Simulation summary

reaction 2 Al(CH3)3(g) + 5 MoO2Cl2(g) → Mo(s) + 4 MoOCl2(g) + 2 AlCl(g) + 6 CO(g) + 9 H2(g) | RPBE//rev-vdW-DF2 (remark: this method missed its lab check, putting depositions too far uphill) | electronic energy of reaction 18.79 eV | ΔG_rxn (200 °C, each gas at 1 bar) 7.89 eV | ΔG_rxn (300 °C, each gas at 1 bar) 6.02 eV | ΔG_rxn (400 °C, each gas at 1 bar) 4.13 eV
reaction Ru(Me-amd)2(CO)2(g) + 2 N2H4(g) → Ru(s) + 8 HCN(g) + 2 CO(g) + 9 H2(g), Me-amd: N,N'-dimethylacetamidinate | r2SCAN+rVV10//rev-vdW-DF2 (remark: this method missed its lab check, putting depositions too far uphill) | electronic energy of reaction 15.80 eV | ΔG_rxn (200 °C, each gas at 1 bar) 2.57 eV | ΔG_rxn (300 °C, each gas at 1 bar) 0.36 eV | ΔG_rxn (400 °C, each gas at 1 bar) -1.86 eV
reaction RhCl(PF3)2(g) + 2 N2O(g) → Rh(s) + 2 POF3(g) + 1/2 Cl2(g) + 2 N2(g) | r2SCAN+rVV10//rev-vdW-DF2 (remark: this method missed its lab check, putting depositions too far uphill) | electronic energy of reaction -5.76 eV | ΔG_rxn (200 °C, each gas at 1 bar) -6.71 eV | ΔG_rxn (300 °C, each gas at 1 bar) -6.89 eV | ΔG_rxn (400 °C, each gas at 1 bar) -7.06 eV
the reaction Al(CH3CH(CH2)CH3)3(g) + Rh(CH2CHCH2)3(g) → RhAl(s) + 3 CH3C(CH2)CH3(g) + 3 CH2CCH2(g) + 3 H2(g) | rev-vdW-DF2 (remark: this method missed its lab check, putting depositions too far uphill) | electronic energy of reaction 3.62 eV | ΔG_rxn (200 °C, each gas at 1 bar) -2.40 eV | ΔG_rxn (300 °C, each gas at 1 bar) -3.45 eV | ΔG_rxn (400 °C, each gas at 1 bar) -4.50 eV
reaction Ir(MeCp)(chd)(g) → Ir(s) + chd(g) + cyclo[C(CH2)CHCHCHCH](g) + 1/2 H2(g), chd: 1,3-cyclohexadiene | RPBE//rev-vdW-DF2 (remark: this method missed its lab check, putting depositions too far uphill) | electronic energy of reaction 0.67 eV | ΔG_rxn (200 °C, each gas at 1 bar) -0.67 eV | ΔG_rxn (300 °C, each gas at 1 bar) -0.92 eV | ΔG_rxn (400 °C, each gas at 1 bar) -1.16 eV